LaCuSnS3 (#11)
functional: r²SCAN
remark: doubtful: it relaxed to a cell whose proportions differ from the given one's by over 8%
calculated E_g: 1.75 eV

LiCuGa2Se4 (I-4)
functional: HSE06
calculated E_g: 2.13 eV

Zn4VPN6 (#8)
functional: mBJ
calculated E_g: 1.89 eV

NbTiB4 (P6/mmm)
functional: HSE06
calculated E_g: 0.00 eV

TaNbV (Imma)
functional: r2SCAN-L
calculated E_g: 0.00 eV

Na2MgSiSe4 (#121)
functional: HSEsol
calculated E_g: 3.04 eV

Ag2InGaTeSe3 (#1)
functional: PBEsol
remark: doubtful: the gap is so narrow that the bands may be crossed or inverted
calculated E_g: 0.09 eV

CaAg5Si (#123)
functional: HSE06
calculated E_g: 0.00 eV

In2AlN3 (#186)
functional: GW (G0W0 from r2SCAN)
calculated E_g: 1.35 eV

MgLi2SiSe4 (I-42m)
functional: HISS+SOC
calculated E_g: 3.84 eV

KLaHf2O6 (#12)
functional: DD-r2SCANH+SOC
calculated E_g: 6.68 eV

PtCu2 (#225)
functional: SCAN
calculated E_g: 0.00 eV

ScZn3InO6 (#160), P = 4 GPa
functional: HSE06
calculated E_g: 3.13 eV

Cd2Zn2SSe3 (#156)
functional: HSE06
calculated E_g: 1.89 eV

Mo2RuIr5Al4 (I4/mmm), -0.8% uniaxial strain along [100]
functional: HSE06
calculated E_g: 0.00 eV

Ba3Lu2O6 (#139)
functional: LDA
calculated E_g: 2.35 eV

La2PdCuGe2 (#187), at the lattice parameters of La2NiCuGe2
functional: HSE06
calculated E_g: 0.00 eV

TiMo3Si2C6 (#156), +0.75% [0001] uniaxial strain
functional: HSE06
calculated E_g: 0.00 eV

SnGe3Se4 (#156)
functional: HISS
calculated E_g: 0.47 eV

Sc3In3Al2N8 (P2/m), -3% uniaxial strain along [010]
functional: r²SCAN
calculated E_g: 2.23 eV

ScAgTe2 (#160)
functional: PBEsol
remark: doubtful: the gap is so narrow that the bands may be crossed or inverted
calculated E_g: 0.10 eV

CaCu2O4 (#88), at the lattice parameters of SrCu2O4
functional: r²SCAN
calculated E_g: 0.83 eV

RhSn2 (#140), (110) plane strained biaxially by +3%, remaining dimensions unchanged
functional: HSE06
calculated E_g: 0.00 eV
observed: unstrained RhSn2 (C16, I4/mcm): band gap 0 eV (a metal, no gap)

TiGeO4 (Cmmm)
functional: HSE06
calculated E_g: 2.88 eV

IrPdNi2Si2 (P4mm)
functional: HSE06
calculated E_g: 0.00 eV

IrRh2Zn (#65)
functional: HSE12
calculated E_g: 0.00 eV

Mo2VRh (P4/mmm), on the lattice of Ta2VRh
functional: HSE06
calculated E_g: 0.00 eV

La7YSe12 (C2)
functional: DSH
calculated E_g: 3.08 eV

AgCu2AsSe4 (#31), at the lattice parameters of AgCu2AsS4
functional: r²SCAN
calculated E_g: 0.00 eV

Mn2Fe4AlSn5 (#71)
functional: PBEsol+DMFT
calculated E_g: 0.00 eV

HgTl2PbBr4 (C2/m), -2.25% biaxial strain in the (010) plane
functional: r²SCAN
calculated E_g: 2.25 eV

MgGa2SiN4 (I-42m), at 9 GPa
functional: GW (G0W0 from r2SCAN)
calculated E_g: 4.91 eV